Computed values

* PtAg3 in I4/mmm, #139, Cu dopant on an Ag site (Cu_Ag) (site 1 of 2), 1 of 24 replaced: r²SCAN+D3(BJ)-ATM substitution energy E_sub 0.26 eV
* perovskite BiInO3 in Pna21, #33, (1 0 0)-oriented surface, thickness t = 6.0 Å: DFT-PBEsol EA 3.61 eV
* BiSF in P63mc, #186, (11-20)-oriented surface, thickness t = 6.0 Å: DFT-PBEsol ionisation energy 5.57 eV
* NiPt3Si4 in Pm, #6: PET-OMat-S (machine-learned potential) transverse sound velocity vt of the polycrystalline aggregate 2.434 km s⁻¹, θD from the mean sound velocity 333.0 K
* Nb2WS5Se in Cm, #8, neutral vacancy on the Nb sublattice (V_Nb), 36-atom cell, μi = μi(pure element): HSE06+D3(BJ) (remark: doubtful: it includes the strain energy of another functional's geometry) E_form 7.20 eV
* Ti5Ni7 in P-3m1, #164, (10-10)-oriented surface, thickness t = 4.1 Å: HISS calculated Eg 0.00 eV
* CoAu8 in I4/mmm, #139: DFT-r2SCAN (remark: not the ground state; doubtful: the run may have ended in a false, metastable or unconverged electronic or spin state) magnetization M 0.24 μ_B/atom
* stannite-type Cu2CdSiTe4, Fe dopant on a Cu site (Fe_Cu), 1 of 8 replaced: DFT-r2SCAN net spin magnetic moment per cell 3.001 μ_B, largest on-site spin moment 2.832 μ_B
* Zr2AlSi2, (100) thin film, approximately 8 Å thick, indexed in the unit cell of the ordered structure: PBEsol+D3(BJ)-ATM density of states within about 0.2 eV of the Fermi energy 0.557 states/eV per atom
* Pd2BiTe3 in P-3m1, #164, As dopant on a Bi site (As_Bi), 1 of 6 replaced: r²SCAN+rVV10 substitution energy E_sub 0.50 eV
* Y2Sc4O9 in Cm, #8, neutral interstitial O (O_i), 30-atom supercell: DFT-PBEsol calculated largest eigenvalue gap in the neighborhood of the Fermi level 3.318 eV, calculated electronic gap between occupied and empty levels 3.318 eV
* scheelite-type YVO4 in I41/a, #88: DFT-PBEsol Voigt–Reuss–Hill shear modulus 60.68 GPa, Young's modulus (Voigt–Reuss–Hill average) 160.9 GPa, c11 250.2 GPa, c12 127.2 GPa, c13 103.8 GPa, c33 221.6 GPa; vs measured: YVO4 (I41/amd): Young's modulus = 133 GPa
* CdZn7SeTe7 in P1, #1, neutral vacancy on the Zn sublattice (V_Zn) (site 1 of 7), 32-atom cell, μi = μi(pure element): PET-OMat-S (machine-learned potential) E_form 2.08 eV
* TiRh2 in Cmmm, #65, (1 0 0)-oriented surface, thickness t = 7.6 Å: DFT-r2SCAN average nearest-neighbour interatomic distance 2.585 angstrom, slab thickness between the outermost nuclei 5.820 angstrom, shortest interatomic distance 2.563 angstrom
* chalcopyrite AgInSe2 in I-42d, #122, As dopant on a Se site (As_Se), 1 of 20 replaced: r²SCAN+D3(BJ) (remark: doubtful: the moment doesn't fit the electron count, so bands are partly filled on this k-mesh) net spin magnetic moment per cell 0.780 μ_B, largest on-site spin moment 0.234 μ_B
* Ti5GaSi2 in I4/mcm, #140, neutral vacancy on the Ga sublattice (V_Ga), 32-atom supercell: optB88-vdW density of states within about 0.4 eV of the Fermi energy 1.209 states/eV per atom
* Ag2SnSe2Te in Cmc21, #36, (0 1 0)-oriented surface, thickness t = 3.8 Å: DFT-HSE06 γ_surf 0.19 J/m²
* Ru2PtCuAl2 in P4/mmm, #123, (1 1 0)-oriented surface, thickness t = 8.5 Å: PET-MAD-S 1.6 (machine-learned potential) γ_surf 1.98 J/m²
* RbKAu2 in Amm2, #38: DFT-PBEsol K0 18 GPa
* K2PtSb2 in Cmcm, #63, (1 0 0)-oriented surface, thickness t = 6.9 Å: DFT (LDA) (remark: doubtful: it includes the strain energy of another functional's geometry) γ_surf 0.20 J/m²
* CaMgLa4Zn6 in I4/mmm, #139: DFT-HSE06 density of states within about 0.4 eV of the Fermi energy 0.623 states/eV per atom, largest normal-mode wavenumber at the simulation cell's Brillouin-zone center 185.3 1/cm, alloy formation enthalpy from the P4/mmm parent compounds CaLa2Zn3 and MgLa2Zn3 -4.839 meV/atom
* RhNiSi4 in R-3m, #166, (11-20)-oriented surface, thickness t = 3.9 Å: r²SCAN+rVV10 γ_surf 1.57 J/m²
* Mg11YCu in C2/m, neutral Y-on-Cu antisite, 52-atom cell: DFT-r2SCAN density of states within about 0.4 eV of the Fermi energy 0.448 states/eV per atom
* NbIrCu4 in F-43m, neutral Cu-on-Ir antisite, 24-atom cell: SCAN+rVV10 density of states within about 0.4 eV of the Fermi energy 0.408 states/eV per atom